r²SCAN+U gives monoclinic V2Si4O13 (space group C2) an E_f(V_O) at the surface of 3.42 eV.

r²SCAN+U gives tetragonal MnGaSbO6 (space group P42nm) (element: O) an E_f(V_O) at the surface of 0.05 eV.

r²SCAN+U predicts that CaPbV2O8 (space group Cc) (element: O) has an E_f(V_O) at the surface of -0.06 eV.

r²SCAN+U predicts that tetragonal Ba10CoMo9O40 (space group I-4) (element: O, face: (0 0 1)) has an E_f(V_O) at the surface of -0.56 eV.

r²SCAN+U gives triclinic Sc2V3O8 (space group P-1) an E_f(V_O) at the surface of 4.78 eV.

r²SCAN+U predicts that pyrochlore Lu2V2O7 (space group Fd-3m) (element: O) has an E_f(V_O) at the surface of 2.23 eV.

r²SCAN+U predicts that monoclinic La2CrO6 (space group C2/c) (element: O) has an E_f(V_O) at the surface of 2.15 eV.

r²SCAN+U predicts that ζ-vanadia (element: O) has an E_f(V_O) at the surface of 1.91 eV.

r²SCAN predicts that monoclinic strontium ferrate(VI) (space group P21/c) (element: O) has an E_f(V_O) at the surface of 1.36 eV.

r²SCAN+U predicts that Li2PbW3O12 (space group C2/c) has an E_f(V_O) at the surface of 1.88 eV.

r²SCAN gives beta-TeO2 (space group Pbca) (element: O) an E_f(V_O) at the surface of 2.70 eV.

r²SCAN predicts that orthorhombic sodium metabismuthate (space group Pnma) (element: O) has an E_f(V_O) at the surface of -0.72 eV.

r²SCAN+U predicts that Zn2VO4 (space group Imma) (element: O, face: (1 1 0)) has an E_f(V_O) at the surface of 2.74 eV.

r²SCAN gives Y2Th2UO10 (space group R-3m) (element: O) an E_f(V_O) at the surface of 3.90 eV.

r²SCAN+U predicts that triclinic Ni9O14 (space group P-1) has an E_f(V_O) at the surface of 1.35 eV.

r²SCAN gives Ba2MgUO6 (space group Fm-3m) (element: O, face: (1 0 0)) an E_f(V_O) at the surface of 4.21 eV.